DFT results

At the r²SCAN+U shifted to the HSE06 gap level, monoclinic Fe2CaSi4O12 [C2] shows a direct optical absorption onset E_onset at 1 μm⁻¹ of 4.18 eV, a calculated absorption onset energy minus bandgap of 0.09 eV, a direct optical absorption onset E_onset at 10 μm⁻¹ of 4.60 eV, an absorption coefficient at 589 nm from direct transitions of 0.00 per μm and an ideal solar cell efficiency for a 0.5 μm thick absorber with direct absorption only of 0.0 %.
According to DFT-r2SCAN, monoclinic ZnMg11Sr [C2/m] has a ρλ product along the least favorable axis of 21.4 ×10⁻¹⁶ Ω m².
At the DFT-r2SCAN level, LaIr3AuB [P6/mmm] shows a spectral extent of optical hyperbolicity of 0.00 eV and an average imaginary part of the interband relative permittivity (800–2500 nm) of 42.
At the DFT-r2SCAN level, orthorhombic In5Ag2Ca [Immm] shows a mean atoms-in-molecules (AIM) charge on Ca of 1.44 e, a mean atoms-in-molecules (AIM) charge on Ag of -0.70 e and a mean atoms-in-molecules (AIM) charge on In of -0.01 e.
At the DFT-r2SCAN level, rhombohedral Ru2CsO8 [R-3m] shows an imaginary part of the interband dielectric function at 3 eV of 1.5 and an imaginary part of the interband dielectric function at 5 eV of 0.19.
At the DFT-r2SCAN level, cubic Nb3InBa4O12 [Im-3m] shows a plasma energy of 1.66 eV, a Fermi velocity vF (rms) of 2.29 ×10⁵ m/s, an interconnect figure of merit ρλ of 43.4 ×10⁻¹⁶ Ω m² and a transport spin polarisation of 100 %.
According to DFT-r2SCAN, Co2Sn3S3 [R-3] has a ratio of bulk modulus to shear modulus of 1.45, a longitudinal acoustic velocity of 5.51 km/s, a transverse speed of sound of 3.30 km/s, a vm of 3.65 km/s, a Debye temperature of 408 K and a minimum phonon thermal conductivity of 0.95 W/mK.
According to r²SCAN+rVV10 shifted to the HSE06 gap, trigonal SnLiCsCl6 [P312] has a direct optical absorption onset E_onset at 1 μm⁻¹ of 4.61 eV, a calculated absorption onset energy minus bandgap of 0.14 eV, a direct optical absorption onset E_onset at 10 μm⁻¹ of 4.81 eV, an absorption coefficient at 589 nm from direct transitions of 0.00 per μm and an ideal solar cell efficiency for a 0.5 μm thick absorber with direct absorption only of 0.0 %.
According to DFT-r2SCAN, orthorhombic Pd2SrBa4 [Ima2] has a ρλ product along the least favorable axis of 129 ×10⁻¹⁶ Ω m².
At the DFT-r2SCAN level, tetragonal ZnPt2Cr [I4/mmm] shows a Cr-3d N(EF) per eV per Cr atom of 1.11, a Pt-5d N(EF) per eV per Pt atom of 0.38 and a Zn-3d N(EF) per eV per Zn atom of 0.008.
According to DFT-r2SCAN, TiNbAlC [P63mc] has a zz component of the Ti electric-field-gradient tensor in its principal axis system of 2.16 ×10²¹ V/m², an EFG asymmetry parameter η at the Ti site of 0.00, a magnitude of CQ(Ti) of 12.9 MHz, a highest ν_NQR(Ti) of 2.77 MHz, a zz component of the Nb electric-field-gradient tensor in its principal axis system of 3.68 ×10²¹ V/m² and an EFG asymmetry parameter η at the Nb site of 0.00.
According to DFT-r2SCAN, BaPtPb3 [I4mm] has a DOS(EF) of 0.34 per eV per atom.
According to DFT-r2SCAN, cubic Zr3HfC4 [Pm-3m] has a plasma energy of 2.91 eV, a Fermi velocity vF (rms) of 5.90 ×10⁵ m/s and an interconnect figure of merit ρλ of 36.7 ×10⁻¹⁶ Ω m².
According to r²SCAN+U+rVV10, rhombohedral VTl3Cs3I8 [R-3m] has a magnitude of ms(V) with SOC of 2.74 μ_B.
At the DFT-r2SCAN level, monoclinic BiGd3O3 [C2/m] shows an elastic constant C11 of 146 GPa, an elastic constant C12 of 76.1 GPa, an elastic constant C13 of 58.4 GPa, an elastic constant C22 of 186 GPa, an elastic constant C23 of 76.6 GPa and an elastic constant C33 of 139 GPa.
According to DFT-r2SCAN, tetragonal RuCo3La2Si4 [P-4m2] has a saturation magnetization of 0.085 T and a Fermi-level spin polarization of 13 %.
According to DFT-r2SCAN, hexagonal Al3Ir2NiY3 [P-62m] has an Y-4d N(EF) per eV per Y atom of 0.66, a Ni-3d N(EF) per eV per Ni atom of 0.39, an Ir-5d N(EF) per eV per Ir atom of 0.44 and an Al-3p N(EF) per eV per Al atom of 0.48.
At the DFT-r2SCAN level, orthorhombic GaCu5Ni6 [Immm] shows an electron occupation of the 4p subshell per gallium atom of 2.7 and a mean energy of the filled gallium 4p states measured from the Fermi level of -4.25 eV.
According to DFT-r2SCAN, tetragonal PtPdZr6 [I4/mmm] has an average volume per atom of 20.7 Å^3/atom.
At the r²SCAN+rVV10 level, orthorhombic Y2LiKSe4 [Cmcm] shows an E above hull of 26 meV/atom, a crystal binding energy relative to isolated atoms of 4.74 eV atom⁻¹ and a density of 4.34 g/cm3.
According to r²SCAN+rVV10, orthorhombic CuTl2KCl5 [Ibam] has a nearest-neighbour bond length d(Cu–Cl) of 2.24 Å, a nearest-neighbour bond length d(Tl–Cl) of 3.03 Å and a nearest-neighbour bond length d(K–Cl) of 3.27 Å.
According to r²SCAN shifted to the HSE06 gap, orthorhombic CdCa2O3 [Immm] has a direct optical absorption onset E_onset at 1 μm⁻¹ of 4.12 eV, a calculated absorption onset energy minus bandgap of 0.54 eV, a direct optical absorption onset E_onset at 10 μm⁻¹ of 4.71 eV, an absorption coefficient at 589 nm from direct transitions of 0.00 per μm and an ideal solar cell efficiency for a 0.5 μm thick absorber with direct absorption only of 0.0 %.
According to DFT-r2SCAN, Cs3Pb4F12 [Im-3m] has an electron occupation of the 5p subshell per cesium atom of 5.9, a mean energy of the filled cesium 5p states measured from the Fermi level of -7.00 eV, an electron occupation of the 6s subshell per lead atom of 1.8, a mean energy of the filled lead 6s states measured from the Fermi level of -5.19 eV, an electron occupation of the 6p subshell per lead atom of 0.7 and a mean energy of the filled lead 6p states measured from the Fermi level of -4.24 eV.
According to DFT-r2SCAN, tetragonal MnSrPF [P4/nmm] has a Curie-Weiss temperature θCW of -3110 K.